diffusion Monte Carlo on cohesion (with LDA's fixed nodes, against r2SCAN) predicts that Be12MgC5N2 (R-3m, #166) has a DMC correction to the cohesive energy of -0.26 eV/atom.